Task: estimate the HSE result for the H-C pair (H_i–C_i) in carbon (#227) (charge 0, spin 1/2, about Cs symmetry, nucleus: C with 4 C at 1.49 to 1.56 Å, 2.21 Å from the atom with the most spin, mean of 2 alike).
Answer: principal ¹³C hyperfine coupling constant of smallest magnitude 33.7 MHz, ¹³C hyperfine tensor eigenvalue with the second-largest absolute value 34.4 MHz, largest-magnitude principal value of the ¹³C hyperfine tensor 44.2 MHz and core-polarization contribution to the ¹³C isotropic hyperfine coupling constant -2.24 MHz

Q: What does r2SCAN+rVV10 give for an unsupported 8-cation-layer (111) slab cleaved from ferroelectric o-Hf0.5Zr0.5O2 (Pca21) (polar axis c, Hf and Zr in alternate planes, in-plane lattice relaxed, with areas as cut, bare) (remark: not checked against measurements)?
A: The lower principal in-plane strain from the bulk's lattice (positive if tensile) is -0.70 % and the higher principal in-plane strain from the bulk's lattice (positive if tensile) is -0.46 %.

Task: estimate the RPBE ΔSCF on r2SCAN+rVV10 geometries result for an O atom (bonded to C, and to Ir of the surface) of intact adsorbed CoCp(CO)2 on bare Ir(111) (coverage 0.98 per nm²) (remark: its lab check passed, but had no case like this; partly dissociated, with a bond stretched by over 18%; at best metastable, as a reacted form is lower).
Answer: BE(O 1s) relative to the Fermi edge with single-line experimental calibration 530.45 eV

Task: estimate the detailed balance with unit sticking on RPBE//rev-vdW-DF2 result for AlH3(N(CH3)3) adsorbed at the Al/Co-terminated (110) face of CoAl (remark: the same calculation in rev-vdW-DF2 missed its lab check on binding energies).
Answer: log10 of the thermal desorption rate constant k_des in s⁻¹ at 200 °C -8.6, log10 of the thermal desorption rate constant k_des in s⁻¹ at 300 °C -4.1 and log10 of the thermal desorption rate constant k_des in s⁻¹ at 400 °C -1.0

Q: What does ωB97M-V//r2SCAN+rVV10 give for the reaction AlCl3(PMe3)* + 3 H* (on O) → Al vacancy holding 3 H + AlCl3(PMe3)(g) at a top Al atom (originally bonded to 3 O) on bare amorphous Al2O3 (1.11 nm² cell) (remark: not checked against measurements; a state may be metastable; one patch of a glass that a learned potential made)?
A: The ΔE_des of the etch product is 2.36 eV.

Task: estimate the RPBE + dilute-defect thermodynamics result for Al on Zr's site in Al3Zr (Pm-3m) (remark: not checked against measurements).
Answer: apparent defect formation energy at 300 °C, stoichiometric composition 1.45 eV, effective formation energy at 300 °C with 0.2 at.% excess Al 0.67 eV and effective formation energy at 300 °C with 0.2 at.% excess Zr 2.22 eV

Task: estimate the PBEsol + Boltzmann transport with a constant mean free path result for CuLi2Sn (#216) (r2SCAN structure) (remark: the same calculation in r2SCAN missed its lab check).
Answer: ordinary Hall coefficient R_0 in the weak-field limit at 295 K (negative for electron-like carriers) 2.11 ×10⁻¹⁰ m³/C

Task: estimate the transition-state theory on r2SCAN+rVV10 result for the reaction SiMe2(NMe2)2 → SiMe2(NMe2)* + NMe2* (SiMe2(NMe2)2 = bis(dimethylamino)dimethylsilane) on bare Mo(110) slab (1.12 nm² cell, gas at 10 Pa) (remark: this method missed its lab check on sticking probabilities; crowded by its periodic images).
Answer: lg(A/s⁻¹) for the forward reaction of the adsorbed reactant, T = 250 °C 13.3 and common logarithm of the forward reaction rate coefficient (per second, from the adsorbed state) at 250 °C 12.6

Task: estimate the LAK + Boltzmann transport with a constant mean free path result for CaIn (Pm-3m) (r2SCAN structure) (remark: the same calculation in r2SCAN missed its lab check; the lattice has imaginary phonons at 295 K in one or more functionals; the mean Hall coefficient's sign depends on the scattering that is assumed).
Answer: ordinary Hall coefficient R_0 in the weak-field limit at 295 K (negative for electron-like carriers) 0.882 ×10⁻¹⁰ m³/C

Task: estimate the HSE06 ΔSCF on r2SCAN geometries result for an O atom (neighbours Zn at 1.88 Å (which has 4 O), In at 2.02 Å (5 O), In at 2.12 Å (6 O); 3.77 Å from the defect) at an O vacancy holding one H (charge +1; as H on metal; the missing O was bonded to 1 In, 1 Ga and 2 Zn; nearest metals Zn at 1.9 Å, In at 2.0 Å, Ga at 2.9 Å, Zn at 3.5 Å and Zn at 3.6 Å) in amorphous InGaZnO_x (In/Ga/Zn molar ratio 5/1/6) (remark: not checked against measurements; a learned potential made the glass; includes a lasting rearrangement of the glass; without the cell's charged background, about 0.2 eV higher per unit of positive charge).
Answer: core-electron binding energy shift ΔCEBE of O 1s from the O mean in the defect-free film -0.68 eV

Task: estimate the r2SCAN+rVV10 result for an unsupported (112) nanosheet comprising 8 cationic layers of t-ZrO2 (P42/nmc) (indexed on a 3.6 × 3.6 × 5.2 Å cell, with 1 × (O replaced by NH) on each face per 37 Å² cell) (remark: not checked against measurements; it may have no barrier to the lower form; sensitive to the arrangement of H; only metastable; the k-mesh can miss a band edge).
Answer: mean electron affinity χ of the two faces, referenced to the bulk conduction band minimum 2.56 eV

Task: estimate the PBEsol + Boltzmann transport with a constant relaxation time result for zirconium tritelluride (#11) (r2SCAN structure, axes b < a < c) (remark: the same calculation in r2SCAN missed its lab check on Hall coefficients for a constant mean free path; without dispersion, so weakly bound layers or chains may lie too far apart; a component's sign depends on the scattering that is assumed; so anisotropic that a polycrystal's value can lie far from the mean; numerically unsure, as it hardly conducts in one direction).
Answer: directionally averaged low-field Hall coefficient R_0 at T = 295 K -8.34 ×10⁻¹⁰ m³/C

Task: estimate the RPBE on rescaled r2SCAN geometries result for interstitial Ar (Ar_i) diffusion in copper dialuminide (#140) (remark: not checked against measurements; the small cell strains the interstitial, raising its energy; the small cell strains the saddle, raising its energy).
Answer: migration barrier for 3D diffusion without ZPE correction 1.56 eV and energy barrier to diffusion in 3D with zero-point vibrational energy from r2SCAN 1.55 eV

Q: What does r2SCAN+rVV10 give for a surface Zn atom (bonded to 3 O and F; 1.3 Å below the surface's top heavy atom; one of 6 alike) of fluorinated wurtzite ZnO(0001), with 5.6 bridging F per nm² (remark: the slab has an unscreened polarization field)?
A: The length of the shortest zinc–oxygen bond is 1.93 Å, the max. Zn-O bond distance is 1.94 Å and the Zn–F bond length is 2.07 Å.

Task: estimate the ωB97M-V/SMD//B3LYP-D4 result for the oxidation of the Ge–H bond in the germanium cluster model Ge(GeH3)(OH)2-H by HO2⁻ in water (3 further explicit waters, etchant at 1 mol/L, multistep oxidation) (remark: this method missed its lab check).
Answer: G_rel of the reactant complex (RC) at 25 °C, with the infinitely separated reactants set to zero 9.5 kJ/mol, free energy of TS1 (Ge–O formation with H transfer) relative to the isolated reactants at 25 °C 27.3 kJ/mol, free energy ΔG of the reaction intermediate referenced to infinitely separated reactants (adduct, 25 °C) 17.4 kJ/mol and relative free energy of the product complex (PC) at 25 °C, with the sum of the isolated reactants set to zero -369.5 kJ/mol

Q: What does HSE give for molecular N2 at an interstitial site in a-InGaZnO4 with a reduced density of 5.24 g/cm³ (at a site beside a void where it rests at charge 0 as an N2 molecule, with N bonded to no metal, and N bonded to Zn at 2.41 Å, Fermi level at the conduction band minimum, against N2 gas) (remark: a learned potential made the glass; not checked against measurements; without dispersion; one site in one model)?
A: The E^f (q = 0) is 0.05 eV.

Task: estimate the transition-state theory on r2SCAN+rVV10 result for the reaction O-H* + Hf(NMe2)4 → O-Hf(NMe2)3* + HNMe2 (Hf(NMe2)4 = tetrakis(dimethylamido)hafnium) at a full inhibitor layer of pivalic acid (bound by tBuCOOH + OH* → C5H9O2* + H2O; 3.3 per nm²), less one molecule per cell, on a-HfO2 (6.7 OH/nm²) (1.19 nm² cell, gas at 10 Pa) (remark: not checked against measurements; one patch of a glass that a learned potential made; with estimated vibrations).
Answer: log10 of the net turnover frequency in s⁻¹ at 150 °C, neglecting competing reactions -7.3, log10 of the net turnover frequency in s⁻¹ at 250 °C, neglecting competing reactions -7.3 and log10 of the net turnover frequency in s⁻¹ at 350 °C, neglecting competing reactions -7.3

Q: What does r²SCAN give for a Ga vacancy with added 2 H near the interface of amorphous HfO2 on amorphous InGa3Zn2O8 (3.0 Å into the amorphous InGa3Zn2O8 from interface 1) (remark: one site in one model; includes a wider rearrangement of the stack; the passivant doesn't stay bonded at the defect; an unsure charge correction; not checked against measurements)?
A: The E_bind(2 H) referenced to free atoms, positive for binding, at E_F = midgap of a-InGa3Zn2O8 is 8.28 eV.

Q: What does dielectric-dependent range-separated hybrid r2SCAN give for substrate-free 1L 2H-MoSe2 containing an intralayer Ti interstitial?
A: The q at E_F = E_VBM + E_g/2 is 0.00 e, the upper end of the range of stable charges is 1 e and the lowest stable charge state is -1 e.

Task: estimate the rev-vdW-DF2 with HSE06 band edges result for S at the O position (S_O) in lead zirconate titanate 50/50 (#160) (on the 9b site with 1 Ti + 1 Zr neighbours at a mean 2.05 Å, with the pure elements as reservoirs) (remark: not checked against measurements).
Answer: formation energy with the Fermi level at midgap 3.40 eV and lowest-formation-energy charge state at midgap 0.00 e

Task: estimate the GGA-PBEsol result for antisite disorder in Al3Ti (I4/mmm) (D022 structure, long-range order parameter 0.00, where 1 is ordered and 0 random) (remark: a cell changed shape, which a film might not allow).
Answer: crystal density 3.34 g/cc and volumetric strain with respect to the ideal crystal with an equal number of sites (error bar of at least 0.5 percentage points) 2.9 %

Task: estimate the HSE result for Cd at the Si position (Cd_Si) in zinc-blende GeSi (an ordered alloy, net spin 1 μB at charge -1 and 0 μB at charge -2) (remark: such barriers missed their lab check, and real ones can be far lower).
Answer: Marcus activation energy for electron capture by the defect in charge state -1 0.37 eV and Marcus barrier for valence-band hole capture by the -2 charge state 0.40 eV

Task: estimate the ωB97X-D3(BJ) result for an intermediate of the gas-phase ligand exchange Mo(N(CH3)2)4 + Al(CH3)2Cl → Mo(N(CH3)2)3Cl + Al(N(CH3)2)(CH3)2 (singlet, with both the old and the new bonds).
Answer: Mo–N distance (bond broken in the reaction) 2.16 Å, Mayer bond order (MBO) of the Mo–N bond cleaved during the reaction 0.51, Al–Cl distance (bond broken in the reaction) 2.22 Å, Mayer bond order (MBO) of the Al–Cl bond cleaved during the reaction 0.74, distance between the Mo and Cl atoms that become bonded in the reaction 2.77 Å and MBO(Mo–Cl) for the bond formed during the reaction 0.43

Q: What does HSE06 on r2SCAN geometries give for an In atom (neighbours O at 2.02, 2.10, 2.20, 2.21 and 2.26 Å; nearest metal Ga at 3.16 Å; 2.41 Å from the defect) at an O vacancy (charge +1; the missing O was bonded to 3 In and 1 Ga; nearest metals Ga at 1.9 Å, In at 2.1 Å, In at 2.4 Å, In at 2.5 Å and In at 3.7 Å) in amorphous InGaO_x (In/Ga = 3/1) (remark: a learned potential made the glass; this form is never the stable one in HSE06)?
A: The s-orbital spin population in the atom's PAW sphere is 0.003 electrons, the p contribution to the atom's net spin in its projector augmented-wave (PAW) sphere is 0.000 electrons and the d-projected spin population within the atomic PAW sphere is 0.002 electrons.